Computed values

Crystal; Space group; Case; Theory; Result
SnZrSSe3; No. 156; -; r²SCAN+D3(BJ); "density ρ 5.303 g cm⁻³; avg. NN distance rNN 2.659 Å; lattice constant a 3.764 Å; unit cell dimension c 12.22 Å; ⟨dNN⟩ (Zr site, 6-fold coordination) 2.685 Å"
TiMoSi2; No. 12; -; WC; "mean density of states in a window of roughly ±0.2 eV centred on EF 0.653 states/eV per atom; Fermi velocity averaged over the Fermi surface 4.607 10⁵ m/s"
CdO; Fm-3m; +2.4% biaxial strain in the (001) plane, other dimensions held; DFT (PBEsol); wavenumber of the lowest-lying optical phonon at the Brillouin zone centre (negative if imaginary) 195.2 1/cm
Pb2CuO4; No. 139; -; DFT (PBEsol); atomic volume 12.8 Å³ per atom
MgZn4S4Se; No. 44; -; DFT (PBEsol); "transverse wave speed cT in a polycrystalline solid 2.682 km s⁻¹; Debye temperature from elastic constants 327.0 K"
Ba2Au2Sn; Immm; +3% biaxial strain in the (100) plane, other dimensions held; MACE-MPA-0 (machine-learned potential); wavenumber of the lowest-lying optical phonon at the Brillouin zone centre (negative if imaginary) 40.64 1/cm
Zr3Pd2PtZn3In3; No. 44; -; r2SCAN meta-GGA; "mean density of states in a window of roughly ±0.4 eV centred on EF 0.347 states/eV per atom; highest Γ-point phonon frequency of the simulation cell 203.3 1/cm; formation energy referenced to the F-43m phases of ZrPtZnIn and ZrPdZnIn -1.787 meV atom⁻¹"
CaOCl; No. 12; -; DFT (PBEsol); ε(0) 6.1